Calculated properties

the reaction CH2CNCH2* → CH2NC* + CH2* on Si-terminated CoSi2(111) / r²SCAN+rVV10//rev-vdW-DF2 (remark: the same calculation in rev-vdW-DF2 missed its lab check) / forward activation barrier from the adsorbed reactant: 0.57 eV
Pb2ZrTiO6 [R3m], Nb on Zr's site / r²SCAN with HSE06 band edges (remark: a charge may not be stable; this method missed its lab check on levels) / 0–0 transition energy for hole capture starting from charge state 0: 3.34 eV / lattice reorganization energy λ (h⁺ capture, initial q = 0): 0.57 eV / mean phonon energy Eph for capture of a hole by the 0 charge state: 56 meV / classical activation barrier to radiationless hole capture at a centre of charge 0: 3.37 eV / FWHM at 300 K of the luminescence from hole capture by a centre of charge 0: 0.47 eV
amorphous InGaZnO4 (a-InGaZnO4), H atom (of a hydroxyl; nearest O at 0.978 and 2.00 Å; its O has Zn at 1.99 Å (which has 4 O), In at 2.18 Å (6 O), Zn at 2.31 Å (5 O)) at interstitial H (charge +1; as a hydroxyl; nearest metals Zn at 2.3 Å, In at 2.5 Å, Zn at 2.6 Å, Ga at 2.6 Å and Zn at 2.8 Å) / LAK on r²SCAN geometries (remark: such values missed their lab check, which had only other elements; a learned potential made the glass) / ²H quadrupole coupling constant C_Q: 0.253 MHz / ηQ: 0.06
reaction MoCp2* → Mo(Cp)* + (Cp)* on Mo(110) / RPBE//rev-vdW-DF2 / forward activation barrier from the adsorbed reactant: 0.16 eV
Pd [Fm-3m, no. 225], shear displacement of 1/6[11-2] across the (111) slip plane, in-plane biaxial strain of +2% (positive = tensile) / RPBE on r²SCAN geometries (remark: not checked against measurements) / unstable stacking-fault energy, relaxed only along the normal: 221 mJ/m² / generalised stacking fault energy at complete slip, with relaxation restricted to the normal direction: 141 mJ/m²
low quartz (O2Si), gallium-nitrogen pair (GaSi–NO), charge +1, spin 1/2, about C1 symmetry, nucleus: O with 1 N at 1.33 Å and 1 Si at 1.73 Å, 1.33 Å from the atom with the most spin / HSE06 / p contribution to the site's PAW-sphere spin magnetisation: 0.218 electrons
Rh/Cu(111) (single adatom, B step, triangular microfacet) / transition-state theory on PBEsol with r²SCAN+rVV10's prefactor (remark: the same calculation in r2SCAN+rVV10 missed its lab check on barriers; the adatom is metastable, as it's lower once it enters or rearranges the surface; the prefactor is assumed, and may be tenfold off; only a scale, as the barrier is under 3 kT) / single-path rate of adatom descent at the step via atomic exchange at 25 °C: 1.3e+12 s⁻¹ / single-path rate of adatom descent at the step via atomic exchange at 100 °C: 1.4e+12 s⁻¹ / single-path rate of adatom descent at the step via atomic exchange at 250 °C: 1.6e+12 s⁻¹ / single-path rate of adatom descent at the step via atomic exchange at 400 °C: 1.7e+12 s⁻¹
gas-phase reaction GaMe2(OEt) → GaHMe2 + MeCHO / CCSD(T)//PBE0-D3(BJ) (remark: not checked against measurements) / 298 K reaction enthalpy: 136.4 kJ mol⁻¹
reaction RuO(cymene)* → RuO* + cymene* on Ru(0001), cymene: p-cymene / rev-vdW-DF2 (remark: this method puts whole depositions too far uphill) / ΔE of reaction with adsorbates at infinite separation: -0.33 eV
gas-phase dissociative ionization e⁻ + Ta(NEt)H3 → Ta(NEt)H2 + H⁺ + 2 e⁻ / B2GP-PLYP-D3(BJ)//ωB97X-D3(BJ) (remark: not checked against measurements) / thermochemical threshold at 0 K: 16.96 eV
amorphous oxide with a metal composition of In:Ga:Zn = 3:2:1, O atom (bonded to 1 In and 2 Ga; 2.74 Å from the defect) at interstitial H (charge +1; as a hydroxyl; nearest metals Ga at 2.4 Å, In at 2.6 Å, Zn at 2.6 Å, Ga at 2.8 Å and In at 3.1 Å) / LAK on r²SCAN geometries (remark: such values missed their lab check; a learned potential made the glass) / ¹⁷O C_Q: -4.48 MHz
bare NiSi(010), in the setting Pnma, whose b is the shortest axis, surface Si atom (bonded to 4 Ni and Si, and to C of the adsorbate; 0.1 Å above the adsorbate-free surface's top heavy atom) beside intact adsorbed EtCOOH, coverage 0.89 per nm² / PBEsol ΔSCF on r²SCAN+rVV10 geometries (remark: its lab check passed, but had no case like this; the thin slab distorts; the surface is metastable, as it has a lower form; at best metastable, as a reacted form is lower; a bond of the surface opens) / Si 2p3/2 core-level binding energy (CLBE, Fermi-level reference, aligned to one measured peak): 99.37 eV / Si 2p3/2 CLS relative to the substrate component: -0.40 eV
a 4-atom Au cluster on Co(0001), lowest heaped or upright form / RPBE / min. d(Au–Au), intracluster: 2.75 Å / shortest bond length to surface Co: 2.54 Å / total Bader charge of the cluster: -0.92 e / Σm_Hirshfeld over the cluster atoms (spin only): 0.2 μ_B / cluster–support adhesion energy, E_adh (gas-phase cluster fixed in the adsorbed geometry as reference, positive for binding): 5.97 eV
gas-phase reaction Hf(OMe)4(NCMe) → Hf(OMe)4 + MeCN, NCMe: acetonitrile / ωB97M(2)//PBE0-D3(BJ) (remark: not checked against measurements) / bond dissociation energy at 298 K (as an enthalpy): 27.8 kJ mol⁻¹
Si, germanium-carbon pair (Ge_Si–C_i), charge +1, spin 1/2, about Cs symmetry, nucleus: Si with 4 Si at 2.29 to 2.36 Å, 3.39 Å from the atom with the most spin, mean of 2 alike / r²SCAN on HSE06 geometries (remark: sensitive to the k-mesh; rough, as it's sensitive to the k-mesh; the isotropic part lacks core polarization) / isotropic part of the ²⁹Si hyperfine tensor: -38.5 MHz / b(²⁹Si) (A∥ = a + 2b): -5.53 MHz
monoclinic HfO2 [P2_1/c, no. 14], rhodium at the hafnium position (RhHf), total magnetic moment 1 μB for q = -2 and 0 μB for q = -3, metastable configuration at q = -3 / DD-r²SCAN (remark: a lower electronic state was found; the host also self-traps holes; such values missed their lab check) / vertical emission energy for radiative hole capture at charge state -3: 3.23 eV